Relaxed structures from a DFT study of Ge on La's site next to Si on La's site in La2O3 (P-3m1)

They can include metastable forms and reference structures, such as a clean host or a free molecule. Learned potentials proposed many of the starting structures, and made any amorphous part.

A periodic cell (GeLa46O72Si), relaxed in HSE06:
120
Lattice="0 13.5758 0 11.757 -6.7879 0 0 -6.7879 -12.2783" pbc="T T T"
O 5.902 -7.855 -11.477
O 2.051 -1.148 -11.505
O 9.802 -7.912 -11.374
O 0.303 -4.86 -11.368
O 7.725 -4.591 -11.436
O 11.754 -4.524 -11.403
O 5.77 -1.21 -11.42
O 9.764 -1.138 -11.444
O 3.918 2.258 -11.365
O 7.821 2.252 -11.386
O 1.819 6.078 -11.361
O 3.811 -4.585 -11.322
La 7.825 -9.036 -10.765
La 9.753 -5.646 -10.769
La 11.74 -2.237 -10.771
La 1.959 1.1 -10.777
La 5.856 1.081 -10.761
La 9.815 1.124 -10.771
La 0.06 -2.291 -10.678
La 7.812 -2.294 -10.743
La 3.923 4.583 -10.663
La 5.804 -5.7 -10.609
La 3.838 -2.317 -10.588
Ge 1.454 -5.951 -10.339
O 9.975 -10.247 -9.326
O 9.744 -3.388 -9.3
O 11.605 -0.074 -9.343
O 1.984 3.556 -9.296
O 7.833 -6.765 -9.214
O 5.815 -3.478 -9.211
O 0.042 -0.033 -9.235
O 3.913 -0.028 -9.207
O 7.83 -0.037 -9.236
O 5.855 3.444 -9.238
O 4.255 -7.028 -9.084
O 1.879 -2.962 -9.135
La 9.843 -7.879 -7.663
La 3.914 -4.587 -7.668
La 7.825 -4.542 -7.687
La 5.868 -1.143 -7.665
La 9.768 -1.116 -7.708
La 7.854 2.232 -7.699
La 0.008 2.294 -7.704
La 3.95 2.265 -7.674
La 2.028 5.654 -7.671
La 0.041 9.11 -7.7
La 1.96 -1.088 -7.647
La 5.909 5.617 -7.645
O 7.838 -2.29 -7.052
O 11.753 -2.226 -7.096
O 9.846 1.158 -7.073
O 7.951 4.481 -7.068
O 11.734 -9.048 -6.96
O 5.893 -5.648 -6.991
O 9.806 -5.624 -7.047
O 3.933 -2.327 -7.038
O 5.885 1.136 -7.044
O 1.973 1.236 -7.042
O 3.921 4.47 -6.956
O 1.945 7.929 -6.987
O 11.756 -4.53 -5.3
O 5.914 -1.129 -5.288
O 9.713 -1.063 -5.253
O 7.859 2.207 -5.295
O 1.997 5.673 -5.278
O 9.875 -7.837 -5.188
O 3.933 -4.643 -5.205
O 7.832 -4.528 -5.219
O 1.943 -1.072 -5.23
O 3.944 2.235 -5.165
O 5.889 5.654 -5.224
O 0.005 9.058 -5.214
La 5.909 -5.7 -4.57
La 9.82 -5.59 -4.569
La 0.042 -2.254 -4.555
La 3.912 -2.297 -4.588
La 7.832 -2.269 -4.589
La 11.736 -2.24 -4.611
La 9.807 1.17 -4.603
La 7.887 4.506 -4.585
La 1.943 7.901 -4.57
La 5.888 1.116 -4.539
La 1.966 1.185 -4.538
La 3.923 4.498 -4.526
O 6.24 3.543 -3.157
O 1.611 3.615 -3.18
O 9.777 -3.345 -3.127
O 3.99 -0.453 -3.123
O 9.789 3.411 -3.068
O 1.989 10.174 -3.09
O 5.835 -3.352 -2.986
O 0.189 0.148 -2.957
O 0.017 6.717 -3.031
O 7.855 6.783 -3.009
O 7.63 0.09 -2.95
O 3.911 6.531 -2.937
La 5.796 -1.121 -1.594
La 2.067 -0.968 -1.55
La 7.726 2.285 -1.569
La 5.858 5.539 -1.563
La 1.945 5.568 -1.604
La 7.837 -4.537 -1.539
La 9.81 -1.153 -1.515
La 0.202 2.259 -1.536
La 11.754 2.285 -1.547
La 9.798 5.681 -1.546
La 3.907 9.073 -1.507
O 2.591 1.485 -1.326
O 5.329 1.448 -0.97
O 3.927 3.876 -0.994
O 9.87 -5.595 -0.904
O 7.837 -2.266 -0.901
O 9.764 1.147 -0.924
O 1.952 7.905 -0.927
O 5.863 7.867 -0.906
O 0.069 11.36 -0.917
O 3.826 -2.255 -0.757
O 11.733 -2.343 -0.787
O 7.855 4.526 -0.846
Si 3.895 2.242 -0.695

A periodic cell (GeLa46O72Si), relaxed in HSE06:
120
Lattice="0 13.5758 0 11.757 -6.7879 0 0 -6.7879 -12.2783" pbc="T T T"
O 5.915 -7.873 -11.486
O 2.039 -1.117 -11.515
O 9.761 -1.138 -11.456
O 9.795 -7.899 -11.368
O 1.933 -7.394 -11.411
O 0.439 -4.806 -11.42
O 7.716 -4.585 -11.437
O 11.75 -4.48 -11.385
O 5.771 -1.216 -11.429
O 7.853 2.23 -11.368
O 3.928 2.255 -11.362
O 3.486 -4.772 -11.342
La 7.834 -9.05 -10.765
La 9.756 -5.621 -10.767
La 1.951 1.122 -10.78
La 5.874 1.07 -10.763
La 9.902 1.116 -10.754
La 0.016 4.634 -10.751
La 0.068 -2.27 -10.693
La 7.821 -2.287 -10.746
La 3.932 4.588 -10.682
La 5.796 -5.713 -10.614
La 3.823 -2.311 -10.602
Ge 1.825 -5.728 -10.511
O 10.015 -10.266 -9.347
O 5.703 -3.532 -9.28
O 9.709 -3.409 -9.282
O 1.975 3.619 -9.328
O 7.782 -6.749 -9.228
O 1.922 -2.953 -9.176
O 11.394 -0.176 -9.208
O 3.91 -0.075 -9.23
O 7.782 -0.057 -9.21
O 0.046 -0.031 -9.247
O 5.85 3.444 -9.232
O 4.274 -6.99 -9.122
La 9.852 -7.903 -7.67
La 3.918 -4.578 -7.653
La 7.834 -4.566 -7.687
La 11.752 -4.495 -7.705
La 1.965 -1.089 -7.659
La 5.858 -1.13 -7.666
La 9.752 -1.116 -7.702
La 7.83 2.223 -7.692
La 3.942 2.296 -7.678
La 5.898 5.624 -7.652
La 1.964 5.688 -7.712
La 0.021 9.061 -7.736
O 9.81 -5.647 -7.055
O 7.784 -2.33 -7.052
O 11.743 -2.254 -7.067
O 1.975 1.242 -7.071
O 7.942 4.479 -7.086
O 11.746 -9.07 -6.991
O 5.89 -5.648 -6.973
O 3.93 -2.324 -7.019
O 5.857 1.142 -7.04
O 9.808 1.177 -7.033
O 3.885 4.502 -6.987
O 1.941 7.949 -6.991
O 5.919 -1.121 -5.288
O 0.006 2.248 -5.294
O 7.83 2.216 -5.278
O 1.967 5.703 -5.304
O 9.866 -7.863 -5.219
O 3.934 -4.645 -5.172
O 7.845 -4.551 -5.215
O 1.945 -1.059 -5.235
O 9.687 -1.065 -5.209
O 3.93 2.26 -5.179
O 11.748 2.264 -5.222
O 5.881 5.649 -5.225
La 5.915 -5.703 -4.563
La 9.833 -5.618 -4.569
La 0.043 -2.258 -4.579
La 3.913 -2.292 -4.588
La 7.811 -2.296 -4.597
La 11.726 -2.236 -4.618
La 9.791 1.179 -4.599
La 3.876 4.525 -4.555
La 7.873 4.506 -4.586
La 1.922 7.915 -4.576
La 5.86 1.114 -4.53
La 1.966 1.188 -4.539
O 1.636 3.675 -3.199
O 9.807 -3.39 -3.101
O 4.035 -0.437 -3.144
O 9.794 3.427 -3.053
O 6.229 3.546 -3.116
O 1.965 10.215 -3.095
O 5.857 -3.347 -2.996
O 0.149 0.134 -2.994
O 0.022 6.734 -3.018
O 7.878 6.772 -3.009
O 7.594 0.116 -2.904
O 3.903 6.507 -2.917
La 5.812 -1.141 -1.598
La 2.068 -0.984 -1.585
La 0.172 2.285 -1.578
La 7.718 2.29 -1.559
La 5.853 5.523 -1.559
La 1.921 5.601 -1.613
La 7.87 -4.552 -1.523
La 9.805 -1.133 -1.513
O 2.558 1.479 -1.482
La 11.75 2.32 -1.531
La 9.803 5.679 -1.548
La 3.921 9.064 -1.505
O 9.908 -5.595 -0.884
O 7.853 -2.283 -0.899
O 9.769 1.164 -0.916
O 5.263 1.445 -0.867
O 3.89 3.832 -0.877
O 1.948 7.939 -0.926
O 5.876 7.865 -0.912
O 0.094 11.398 -0.893
O 3.833 -2.27 -0.78
O 11.717 -2.32 -0.8
O 7.855 4.529 -0.84
Si 3.798 2.192 -0.708

A periodic cell (GeLa46O72Si), relaxed in DD-r2SCAN (22.5% exact exchange):
120
Lattice="0 13.59 0 11.7693 -6.795 0 0 -6.795 -12.2225" pbc="T T T"
O 2.041 -1.123 -11.455
O 5.921 -7.875 -11.43
O 1.939 -7.384 -11.353
O 0.457 -4.818 -11.359
O 7.724 -4.594 -11.379
O 5.774 -1.215 -11.373
O 9.771 -1.142 -11.398
O 9.81 -7.912 -11.31
O 3.47 -4.788 -11.302
O 11.761 -4.488 -11.325
O 7.863 2.232 -11.311
O 3.933 2.262 -11.308
La 7.843 -9.06 -10.704
La 9.768 -5.632 -10.708
La 7.826 -2.29 -10.686
La 1.957 1.125 -10.718
La 5.88 1.077 -10.708
La 9.908 1.111 -10.694
La 0.013 4.635 -10.691
La 5.798 -5.716 -10.566
La 0.069 -2.278 -10.639
La 3.827 -2.317 -10.551
La 3.936 4.595 -10.631
Ge 1.84 -5.728 -10.465
O 10.006 -10.272 -9.295
O 1.977 3.602 -9.285
O 7.792 -6.763 -9.184
O 5.718 -3.526 -9.243
O 9.73 -3.405 -9.238
O 11.413 -0.177 -9.152
O 3.909 -0.067 -9.19
O 7.805 -0.053 -9.177
O 0.046 -0.033 -9.202
O 5.861 3.452 -9.201
O 4.272 -6.988 -9.075
O 1.931 -2.97 -9.123
La 9.763 -1.122 -7.663
La 7.847 2.225 -7.664
La 0 2.293 -7.674
La 3.944 2.298 -7.655
La 1.966 5.703 -7.683
La 0.027 9.062 -7.699
La 9.862 -7.916 -7.643
La 3.91 -4.586 -7.626
La 7.84 -4.571 -7.65
La 1.965 -1.087 -7.619
La 5.863 -1.131 -7.638
La 5.905 5.633 -7.614
O 7.947 4.484 -7.055
O 11.758 -9.083 -6.959
O 9.82 -5.654 -7.026
O 3.935 -2.325 -6.993
O 7.79 -2.333 -7.022
O 11.761 -2.259 -7.036
O 5.867 1.144 -7.02
O 1.98 1.242 -7.039
O 9.822 1.175 -6.997
O 3.89 4.509 -6.962
O 5.893 -5.648 -6.943
O 1.941 7.956 -6.942
O 5.926 -1.121 -5.262
O 0.009 2.245 -5.26
O 1.971 5.708 -5.273
O 9.874 -7.875 -5.19
O 7.855 -4.555 -5.178
O 1.947 -1.06 -5.2
O 9.7 -1.073 -5.177
O 7.84 2.218 -5.249
O 3.937 2.263 -5.166
O 11.76 2.266 -5.177
O 5.886 5.658 -5.193
O 3.935 -4.644 -5.143
La 3.92 -2.293 -4.566
La 7.815 -2.294 -4.564
La 11.743 -2.242 -4.594
La 9.799 1.175 -4.563
La 7.879 4.511 -4.563
La 5.915 -5.705 -4.529
La 9.848 -5.628 -4.542
La 0.042 -2.258 -4.547
La 5.862 1.122 -4.505
La 1.984 1.193 -4.497
La 3.883 4.522 -4.526
La 1.928 7.918 -4.535
O 1.657 3.667 -3.191
O 9.831 -3.398 -3.068
O 4.04 -0.413 -3.142
O 6.213 3.539 -3.111
O 1.975 10.235 -3.061
O 5.861 -3.348 -2.987
O 0.131 0.117 -2.976
O 9.791 3.428 -3.025
O 0.019 6.735 -2.997
O 7.88 6.768 -2.987
O 7.626 0.103 -2.897
O 3.906 6.541 -2.907
La 5.819 -1.135 -1.591
La 2.066 -0.989 -1.581
La 0.168 2.284 -1.572
La 7.731 2.293 -1.554
La 5.861 5.533 -1.556
La 1.927 5.603 -1.602
La 7.881 -4.556 -1.52
La 9.815 -1.138 -1.514
O 2.562 1.481 -1.496
La 11.762 2.318 -1.525
La 9.814 5.682 -1.547
La 3.922 9.074 -1.509
O 9.919 -5.603 -0.877
O 7.856 -2.284 -0.898
O 9.778 1.163 -0.912
O 5.256 1.449 -0.868
O 3.886 3.826 -0.878
O 1.95 7.943 -0.924
O 5.884 7.875 -0.912
O 0.096 11.406 -0.885
O 3.841 -2.265 -0.78
O 11.736 -2.327 -0.795
O 7.857 4.531 -0.837
Si 3.793 2.19 -0.717

A periodic cell (GeLa46O72Si), relaxed in r2SCAN:
120
Lattice="0 13.632 0 11.8057 -6.816 0 0 -6.816 -12.2535" pbc="T T T"
O 5.937 -7.899 -11.455
O 2.048 -1.129 -11.482
O 1.943 -7.424 -11.383
O 0.443 -4.825 -11.389
O 7.748 -4.608 -11.407
O 11.798 -4.503 -11.354
O 5.792 -1.219 -11.399
O 9.803 -1.144 -11.425
O 9.84 -7.936 -11.339
O 3.496 -4.794 -11.329
O 7.886 2.24 -11.339
O 3.945 2.269 -11.338
La 7.867 -9.087 -10.728
La 9.798 -5.65 -10.733
La 0.069 -2.286 -10.666
La 7.851 -2.298 -10.709
La 1.963 1.128 -10.742
La 5.897 1.08 -10.732
La 9.937 1.117 -10.721
La 0.013 4.646 -10.717
La 3.946 4.608 -10.658
La 5.817 -5.731 -10.592
La 3.842 -2.324 -10.577
Ge 1.838 -5.75 -10.485
O 10.036 -10.302 -9.317
O 5.74 -3.536 -9.265
O 9.76 -3.415 -9.264
O 1.984 3.608 -9.306
O 7.817 -6.784 -9.206
O 11.458 -0.17 -9.174
O 3.92 -0.065 -9.213
O 7.831 -0.053 -9.198
O 0.049 -0.034 -9.223
O 5.877 3.463 -9.222
O 4.277 -7.006 -9.095
O 1.936 -2.987 -9.145
La 9.892 -7.94 -7.664
La 7.865 -4.585 -7.671
La 5.883 -1.134 -7.659
La 9.795 -1.125 -7.685
La 7.869 2.233 -7.685
La 0.002 2.299 -7.694
La 3.956 2.304 -7.676
La 1.973 5.717 -7.703
La 0.023 9.092 -7.719
La 3.924 -4.599 -7.647
La 1.97 -1.091 -7.64
La 5.922 5.65 -7.636
O 11.796 -2.267 -7.055
O 1.986 1.244 -7.053
O 7.971 4.499 -7.073
O 11.794 -9.11 -6.976
O 5.912 -5.666 -6.961
O 9.851 -5.671 -7.044
O 3.948 -2.331 -7.011
O 7.817 -2.34 -7.039
O 5.884 1.147 -7.037
O 9.851 1.179 -7.015
O 3.902 4.521 -6.978
O 1.947 7.981 -6.968
O 5.946 -1.124 -5.276
O 7.863 2.225 -5.263
O 0.01 2.251 -5.272
O 1.977 5.727 -5.288
O 9.905 -7.899 -5.203
O 3.947 -4.659 -5.16
O 7.879 -4.569 -5.191
O 1.952 -1.063 -5.211
O 9.73 -1.076 -5.192
O 3.949 2.27 -5.174
O 11.796 2.273 -5.192
O 5.903 5.676 -5.206
La 9.878 -5.645 -4.551
La 0.042 -2.265 -4.556
La 3.933 -2.301 -4.576
La 7.841 -2.301 -4.573
La 11.778 -2.249 -4.603
La 9.828 1.179 -4.572
La 7.904 4.526 -4.573
La 5.933 -5.723 -4.539
La 5.881 1.125 -4.514
La 1.99 1.196 -4.506
La 3.895 4.537 -4.534
La 1.934 7.943 -4.547
O 4.055 -0.416 -3.15
O 1.663 3.682 -3.201
O 9.861 -3.407 -3.079
O 6.235 3.552 -3.119
O 1.981 10.263 -3.072
O 5.878 -3.359 -2.994
O 0.132 0.118 -2.981
O 9.82 3.439 -3.034
O 0.019 6.757 -3.006
O 7.903 6.788 -2.994
O 7.651 0.103 -2.906
O 3.918 6.564 -2.915
La 5.837 -1.137 -1.595
La 2.07 -0.993 -1.584
La 0.166 2.29 -1.576
La 7.754 2.299 -1.56
La 1.935 5.62 -1.607
La 5.878 5.55 -1.561
La 9.843 5.699 -1.552
La 7.902 -4.569 -1.526
La 9.845 -1.14 -1.52
O 2.57 1.485 -1.502
La 11.799 2.323 -1.531
La 3.934 9.101 -1.515
O 9.946 -5.62 -0.881
O 7.88 -2.291 -0.899
O 9.808 1.167 -0.914
O 5.28 1.452 -0.882
O 3.902 3.845 -0.892
O 5.902 7.899 -0.913
O 1.956 7.966 -0.924
O 0.095 11.439 -0.89
O 3.853 -2.272 -0.785
O 11.773 -2.333 -0.8
O 7.881 4.544 -0.837
Si 3.81 2.2 -0.724
